First-principles data

Within r2SCAN, monoclinic TiIn₂F₆(010) surface [#12] (7.5 Å slab) is found to have an ionization energy of 6.60 eV.
Within HISS, orthorhombic Pb₅Se₂Te₃(100) surface [#71] (4.4 Å slab) (remark: doubtful: the cells may differ in a second way, such as a distortion that only some of them made, so their differences needn't come from the stated change) is found to have an ionization energy of 5.05 eV.
Within r2SCAN, α-CoNaO₂(112̄0) surface (8.7 Å slab) (remark: doubtful: the run may have ended in a false, metastable or unconverged electronic or spin state) is found to have an ionization energy of 4.33 eV.
A two-dimensional (2D) nanosheet of hexagonal BiSeBr [#186] (N = 4 layers) was studied in MS2 (remark: doubtful), where its ionization energy equals 6.63 eV.
The (110) surface of NaRaIrH6 [F-43m] (11.2 Å film) was studied in HLE17, where its ionization energy equals 5.59 eV.
Within PBEsol, a (110) slab of TaInBaO₅ (ca. 11 Å thick, in the ordered crystal's own setting) is found to have an ionization energy of 5.41 eV.
tetragonal Al₃Ga₂Sb₅(100) surface [#119] (8.7 Å slab) was studied in LDA, where its ionization energy equals 4.90 eV.
A (010) slab of Pb₂CaTe₃ (ca. 10 Å thick) was studied in PBEsol, where its ionization energy equals 4.50 eV.
tetragonal VZn₂AcN₄(100) surface [#121] (13.4 Å slab) was studied in r2SCAN, where its ionization energy equals 5.17 eV.
Within LDA, monoclinic Sc₂Ge₂Se₅(010) surface [#8] (5.5 Å slab) is found to have an ionization energy of 5.38 eV.
Within TASK, tetragonal AlP(001) surface [#136] (7.8 Å slab) is found to have an ionization energy of 6.08 eV.
Within LDA, a two-dimensional (2D) nanosheet of gamma-H₄NBr (N = 2 layers) is found to have an ionization energy of 7.32 eV.